## indium gallium oxide (amorphous, 2 In per 1 Ga), Ga atom (bonded to 4 O; 2.79 Å from the defect) at an O vacancy (charge +2; the missing O was bonded to 1 In and 2 Ga; nearest metals Ga at 2.1 Å, In at 2.2 Å, Ga at 2.6 Å, Ga at 2.8 Å and In at 3.6 Å)
LAK on r²SCAN geometries results
remark: such values missed their lab check; a learned potential made the glass; includes a lasting rearrangement of the glass; the sign means little, as η is near 1
gallium-71 quadrupolar coupling C_Q: 20.5 MHz

## amorphous Ga-Zn oxide (Ga:Zn = 5:1), Ga atom (bonded to 5 O; to 4 O without the defect; 2.56 Å from the defect) at interstitial H (charge +1; as a hydroxyl; nearest metals Ga at 2.5 Å, Ga at 2.6 Å, Ga at 2.6 Å, Ga at 2.7 Å and Ga at 3.3 Å)
LAK on r²SCAN geometries results
remark: such values missed their lab check; a learned potential made the glass; includes a lasting rearrangement of the glass
gallium-71 quadrupolar coupling C_Q: -13.3 MHz

## amorphous form of Ga2O3, Ga atom (bonded to 4 O; 2.88 Å from the defect) at interstitial H (charge +1; as a hydroxyl; nearest metals Ga at 2.3 Å, Ga at 2.4 Å, Ga at 2.4 Å, Ga at 2.5 Å and Ga at 2.9 Å)
LAK on r²SCAN geometries results
remark: such values missed their lab check; a learned potential made the glass
gallium-71 quadrupolar coupling C_Q: 18.3 MHz

## amorphous In-Ga-Zn oxide (In:Ga:Zn = 3:2:1), Ga atom (neighbours O at 1.82, 1.87 and 1.90 Å; H at 1.65 Å; nearest metal In at 3.23 Å; 1.65 Å from the defect) at an O vacancy holding two H (charge +2; as one H on metal and a hydroxyl; the missing O was bonded to 2 In, 1 Ga and 1 Zn; nearest metals Zn at 1.8 Å, Ga at 1.9 Å, In at 2.8 Å, In at 2.8 Å and In at 3.2 Å)
HSE06 on r²SCAN geometries results
remark: such values missed their lab check; a learned potential made the glass
gallium-71 quadrupolar coupling C_Q: -17.1 MHz
quadrupole asymmetry parameter η: 0.22

## amorphous form of InGaZnO4, Ga atom (bonded to 5 O; 3.87 Å from the defect) at an O vacancy holding one H (charge -1; as H on metal; the missing O was bonded to 3 In; nearest metals In at 1.7 Å, In at 1.8 Å, In at 2.2 Å, Zn at 3.1 Å and In at 3.2 Å)
r²SCAN results
remark: such values missed their lab check; a learned potential made the glass; it may ionize in a larger cell; metals trap two of the electrons, and in HSE06 such forms are almost never as stable as charge +1
gallium-71 quadrupolar coupling C_Q: -27.4 MHz
quadrupole asymmetry parameter η: 0.37

## gallium zinc oxide (amorphous, 2 Ga per 1 Zn), Ga atom (bonded to 5 O; to 4 O without the defect; 3.75 Å from the defect) at an O vacancy (charge +2; the missing O was bonded to 2 Ga and 1 Zn; nearest metals Ga at 1.9 Å, Ga at 2.0 Å, Zn at 2.0 Å, Zn at 3.2 Å and Ga at 3.3 Å)
r²SCAN results
remark: such values missed their lab check; a learned potential made the glass; includes a lasting rearrangement of the glass; the sign means little, as η is near 1
gallium-71 quadrupolar coupling C_Q: -13.5 MHz
quadrupole asymmetry parameter η: 1

## gallium zinc oxide (amorphous, 1 Ga per 5 Zn), Ga atom (with a share of the trapped electrons; neighbours O at 1.91, 1.93 and 2.00 Å; nearest metal Zn at 2.60 Å; 1.48 Å from the defect) at an O vacancy (charge 0; the missing O was bonded to 1 Ga and 2 Zn; nearest metals Ga at 1.5 Å, Zn at 1.5 Å, Zn at 2.2 Å, Zn at 3.2 Å and Zn at 3.6 Å)
r²SCAN results
remark: such values missed their lab check; a learned potential made the glass
gallium-71 quadrupolar coupling C_Q: -20.9 MHz
quadrupole asymmetry parameter η: 0.56

## non-crystalline In–Ga–Zn oxide with [In]:[Ga]:[Zn] = 1:1:4, Ga atom (bonded to 4 O at 1.80 to 1.84 Å), quenched sample no. 5, free of defects
LAK on r²SCAN geometries results
remark: such values missed their lab check; a learned potential made the glass
gallium-71 quadrupolar coupling C_Q: -12.1 MHz

## indium gallium oxide (amorphous, 1 In per 5 Ga), Ga atom (bonded to 4 O; to 5 O without the defect; 2.19 Å from the defect) at an O vacancy with one H 2.8 Å away (charge -1; as H on metal; the missing O was bonded to 3 Ga; the metals nearest to the vacant site are Ga at 1.5 Å, Ga at 1.7 Å, Ga at 2.2 Å, Ga at 3.2 Å and Ga at 3.3 Å)
LAK on r²SCAN geometries results
remark: such values missed their lab check; a learned potential made the glass; metals trap two of the electrons, and in HSE06 such forms are almost never as stable as charge +1
gallium-71 quadrupolar coupling C_Q: 23.5 MHz

## amorphous In-Ga-Zn oxide (In:Ga:Zn = 1:3:6), Ga atom (bonded to 4 O at 1.81 to 1.89 Å), defect-free, quenched sample 6
r²SCAN with semicore states results
remark: such values missed their lab check; a learned potential made the glass
gallium-71 quadrupolar coupling C_Q: 19.5 MHz

## amorphous In-Ga-Zn oxide (In:Ga:Zn = 1:2:1), Ga atom (bonded to 5 O; 2.44 Å from the defect) at an O vacancy (charge +2; the missing O was bonded to 1 In and 2 Ga; nearest metals In at 2.4 Å, Ga at 2.4 Å, Zn at 2.7 Å, Zn at 2.8 Å and Zn at 3.0 Å)
LAK on r²SCAN geometries results
remark: such values missed their lab check; a learned potential made the glass
gallium-71 quadrupolar coupling C_Q: -37.6 MHz

## gallium zinc oxide (amorphous, 1 Ga per 1 Zn), Ga atom (bonded to 5 O at 1.83 to 2.22 Å), quenched sample no. 7, free of defects
r²SCAN with semicore states results
remark: such values missed their lab check; a learned potential made the glass
gallium-71 quadrupolar coupling C_Q: 24.6 MHz

## indium gallium oxide (amorphous, 1 In per 1 Ga), Ga atom (bonded to 5 O at 1.90 to 1.99 Å), quenched sample no. 7, free of defects
r²SCAN with semicore states results
remark: such values missed their lab check; a learned potential made the glass
gallium-71 quadrupolar coupling C_Q: 21.2 MHz

## non-crystalline In–Ga–Zn oxide with [In]:[Ga]:[Zn] = 2:3:1, Ga atom (bonded to 4 O; 2.95 Å from the defect) at an O vacancy (charge +2; the missing O was bonded to 2 In and 2 Ga; nearest metals Ga at 2.2 Å, In at 2.4 Å, In at 2.5 Å, Ga at 3.0 Å and Ga at 3.3 Å)
HSE06 on r²SCAN geometries results
remark: such values missed their lab check; a learned potential made the glass
gallium-71 quadrupolar coupling C_Q: 22.7 MHz

## amorphous In-Ga-Zn oxide (In:Ga:Zn = 1:3:2), Ga atom (bonded to 4 O; 2.84 Å from the defect) at an O vacancy holding one H (charge +1; as H on metal; the missing O was bonded to 2 Ga and 1 Zn; nearest metals Ga at 1.8 Å, Zn at 2.0 Å, Ga at 2.8 Å, Zn at 3.3 Å and Ga at 3.5 Å)
LAK on r²SCAN geometries results
remark: such values missed their lab check; a learned potential made the glass; includes a lasting rearrangement of the glass
gallium-71 quadrupolar coupling C_Q: 22.6 MHz

## amorphous In-Ga oxide (In:Ga = 1:2), Ga atom (bonded to 4 O; 3.16 Å from the defect) at an O vacancy (charge +2; the missing O was bonded to 1 In and 3 Ga; nearest metals Ga at 1.8 Å, Ga at 2.3 Å, In at 2.8 Å, Ga at 3.2 Å and Ga at 3.5 Å)
r²SCAN results
remark: such values missed their lab check; a learned potential made the glass
gallium-71 quadrupolar coupling C_Q: 21.8 MHz
quadrupole asymmetry parameter η: 0.47

## non-crystalline In–Ga–Zn oxide with [In]:[Ga]:[Zn] = 4:1:1, Ga atom (neighbours O at 1.80, 1.83, 1.84 and 1.96 Å; nearest metal In at 3.06 Å; 2.61 Å from the defect) at an O vacancy (charge +2; the missing O was bonded to 2 In and 1 Ga; nearest metals In at 2.5 Å, Ga at 2.6 Å, In at 2.6 Å, In at 3.2 Å and In at 3.5 Å)
r²SCAN results
remark: such values missed their lab check; a learned potential made the glass
gallium-71 quadrupolar coupling C_Q: 24.0 MHz
quadrupole asymmetry parameter η: 0.55

## non-crystalline In–Ga–Zn oxide with [In]:[Ga]:[Zn] = 1:4:1, Ga atom (bonded to 4 O at 1.81 to 1.92 Å) (the higher in coupling of 2 such), quenched sample no. 3, free of defects
r²SCAN with semicore states results
remark: such values missed their lab check; a learned potential made the glass
gallium-71 quadrupolar coupling C_Q: 27.9 MHz

## amorphous In-Ga-Zn oxide (In:Ga:Zn = 3:1:2), Ga atom (bonded to 5 O; 3.90 Å from the defect) at an O vacancy with one H 3.3 Å away (charge -1; as H on metal; the missing O was bonded to 3 In and 1 Zn; the metals nearest to the vacant site are In at 1.7 Å, In at 2.1 Å, In at 2.5 Å, In at 2.7 Å and Zn at 3.7 Å)
LAK on r²SCAN geometries results
remark: such values missed their lab check; a learned potential made the glass; it may ionize in a larger cell; metals trap two of the electrons, and in HSE06 such forms are almost never as stable as charge +1
gallium-71 quadrupolar coupling C_Q: -20.2 MHz

## indium gallium oxide (amorphous, 3 In per 1 Ga), Ga atom (bonded to 4 O at 1.83 to 1.93 Å), quenched sample no. 7, free of defects
LAK on r²SCAN geometries results
remark: such values missed their lab check; a learned potential made the glass; the sign means little, as η is near 1
gallium-71 quadrupolar coupling C_Q: -17.1 MHz